Calculated properties

Q: What does GGA-PBEsol give for Ge3SiO8 (P2/m) (+1.6% biaxial strain in the (010) plane)?
A: The electron band mass is 0.27 m₀.